Simulation summary

PBEsol run on NiSiGe [F-43m] finished: lowest Γ-point phonon frequency excluding acoustic modes (imaginary reported as negative) = 227.6 1/cm, electron-phonon coupling strength λ = 0.334, electronic mean free path at T = 300 K = 10.74 nm
PBEsol run on PbSr₂S₃ [#164] finished: lowest Γ-point phonon frequency excluding acoustic modes (imaginary reported as negative) = 50.93 1/cm
r2SCAN run on CuSr₂O₂Cl [#166] finished: lowest Γ-point phonon frequency excluding acoustic modes (imaginary reported as negative) = 58.84 1/cm, average κL at 300 K = 4.579 W/m-K, κL perpendicular to c at 300 K = 4.888 W/m-K, lattice contribution to the c-axis thermal conductivity at 300 K = 3.963 W/m-K, directionally averaged lattice thermal conductivity at 300 K without isotope scattering = 4.628 W/m-K
MACE-MPA-0 (machine-learned potential) run on Zn₃RbCs₂H₉ [#166] finished: lowest Γ-point phonon frequency excluding acoustic modes (imaginary reported as negative) = -686.3 1/cm
MACE-MPA-0+D3(BJ) (machine-learned potential) run on Sb4Se3 [R-3m] finished: lowest Γ-point phonon frequency excluding acoustic modes (imaginary reported as negative) = 42.36 1/cm
PBEsol run on Al₃GaAs₃Sb [#156] finished: lowest Γ-point phonon frequency excluding acoustic modes (imaginary reported as negative) = 42.03 1/cm
r2SCAN run on Ca₃S₂Te [#164], -2.25% equibiaxial strain in (0001), other strain components zero finished: lowest Γ-point phonon frequency excluding acoustic modes (imaginary reported as negative) = 102.5 1/cm
r2SCAN run on RhCo₃ [#221], same cell size and shape as Ir₃Rh finished: lowest Γ-point phonon frequency excluding acoustic modes (imaginary reported as negative) = 120.9 1/cm
LDA run on BaSi₂ (barium disilicide) [#212], +2% equibiaxial strain in (111), other strain components zero finished: lowest Γ-point phonon frequency excluding acoustic modes (imaginary reported as negative) = 50.65 1/cm
PET-OMat-S (machine-learned potential) run on ZnCoLa [#187], same cell size and shape as LaIrZn finished: lowest Γ-point phonon frequency excluding acoustic modes (imaginary reported as negative) = 79.56 1/cm
PET-MAD-S 1.6 (machine-learned potential) run on CuSrP [#194], same cell size and shape as BaCuP finished: lowest Γ-point phonon frequency excluding acoustic modes (imaginary reported as negative) = 75.31 1/cm
PBEsol run on CsRb2KS2 [P-4m2], +3.6% uniaxial strain along [100], other dimensions held finished: lowest Γ-point phonon frequency excluding acoustic modes (imaginary reported as negative) = 42.29 1/cm, mean high-frequency relative permittivity = 3.325, orientationally averaged refractive index in the long-wavelength limit = 1.823